Simulation summary

In the lab, bulk AlSb (F-43m) shows a band gap of 1.58 eV (indirect). Within DFT-PBEsol, an AlSb(100) slab (P4₂/mnm) (11.2 Å thick layer) is found to have a calculated VBM–CBM gap of 0.33 eV.

A neutral Mg-on-Cu antisite (site 4 of 4) in Mg3YCu8 (Cm) (36-atom cell, from the pure elements) was studied in DFT (LDA) (remark: doubtful: it includes the strain energy of another functional's geometry), where its energy of formation equals 0.20 eV.

Within PET-OMAD-S (machine-learned potential), ordered GaAlSTe₁.₅Se₀.₅ (P1) is found to have a compression modulus of 25 GPa.

Within DFT-PBEsol, Ti3IrCo2 (P4/mmm) is found to have an average DOS within approximately ±0.4 eV of the Fermi level of 1.106 states/eV per atom, a spin polarization near the Fermi level of 6.68 % and a maximum site-projected spin moment of 0.783 μB.

Within DFT (LDA), the (11-20) surface of B4PAs2Sb (R3m) (3.4 Å film) (remark: doubtful: it includes the strain energy of another functional's geometry) is found to have a γ_surf of 1.20 J m⁻².

The (110) surface of Mn5Fe2Ni3 (Cmmm) (6.9 Å film) was studied in DFT-PBEsol (remark: doubtful), where its γ_surf equals 2.56 J m⁻².

Within DFT-PBEsol, a neutral Te self-interstitial (Teᵢ) in t-Te (27-atom host supercell) is found to have a calculated HOMO-LUMO gap of 0.000 eV.

Within DFT-HSE06, a Hf₃N(11-20) slab (R-3c) (11.0 Å thick layer) is found to have an average DOS within approximately ±0.2 eV of the Fermi level of 0.533 states/eV per atom.

Within rVV10, substitutional P on the Te site (PTe) (site 1 of 2) in W₃Se₂Te₄ (P-6m2) (substituted fraction x = 1/16) (remark: doubtful) is found to have a net spin magnetization integrated over the cell of 0.108 μB and a maximum site-projected spin moment of 0.015 μB.

A neutral Ru vacancy (VRu) in Ti₂RuRh (Fm-3m) (32-atom host supercell) was studied in DFT (LDA), where its average DOS within approximately ±0.4 eV of the Fermi level equals 0.967 states/eV per atom.

A neutral Rh-on-Ti antisite (RhTi) in TiIrRhGa (I-4m2) (32-atom host supercell) was studied in DFT-PBEsol, where its average DOS within approximately ±0.4 eV of the Fermi level equals 0.338 states/eV per atom.

an AuAsO₄(100) slab (I-4) (6.0 Å thick layer) was studied in TASK, where its electron affinity (EA) equals 5.77 eV.

When C (Fd-3m) is measured, the band gap is 5.4 eV (diamond, 0 K). Within DFT-PBEsol, C (Fd-3m) is found to have a calculated VBM–CBM gap of 4.03 eV.

Within r²SCAN+D4, a sheet of CaPS3 (R-3) (2 layers) is found to have a cleaving energy of 0.20 J m⁻².

Within DFT-PBEsol, Nb2WSiGe (Pmc21) is found to have a cell volume per atom of 15.5 Å^3/atom.

Within DFT-r2SCAN, a PtNi₈(100) slab (I4/mmm) (3.7 Å thick layer) is found to have a workfunction of 4.25 eV.

ordered Hf₀.₂₅Ti₀.₅Zr₀.₂₅O₂ (I-4) was studied in DFT-PBEsol, where its enthalpy of formation equals -3.38 eV/atom.

A slab model of the (010) surface of Au₂Ag₆Sb (approximately 13 Å thick, indexed in the ordered unit cell, with Cd on the outermost Ag sites) was studied in DFT-HSE06, where its average DOS within approximately ±0.2 eV of the Fermi level equals 0.295 states/eV per atom.

Within MS-B86bl, ordered Cs₀.₇₅Rb₀.₂₅Se₃ (P1) is found to have a calculated VBM–CBM gap of 1.46 eV.

CoPt₂ (I4/mmm) was studied in DFT-r2SCAN, where its enthalpy of formation equals -0.17 eV/atom.

The (001) surface of YNbSi (I4/mmm) (15.5 Å film) was studied in vdW-DF-C09 (remark: doubtful: it includes the strain energy of another functional's geometry), where its γ_surf equals 1.20 J m⁻².

an In₂Te(100) slab (Cmcm) (8.7 Å thick layer) was studied in DFT-PBEsol (remark: doubtful), where its workfunction equals 4.14 eV.

Within DFT-HSE06, a half-Heusler ScNiSb(110) slab (10.7 Å thick layer) is found to have an electron affinity (EA) of 3.65 eV.

Within DFT-PBEsol, Ti₄CuBi₂ (I4/mcm) is found to have an average DOS within approximately ±0.4 eV of the Fermi level of 1.235 states/eV per atom, a Hill-averaged shear modulus G_H of 40.71 GPa, a Young's modulus (Voigt–Reuss–Hill average) of 106.5 GPa, a stiffness matrix element C11 of 150.8 GPa, a stiffness matrix element C12 of 40.61 GPa and a stiffness matrix element C13 of 73.40 GPa.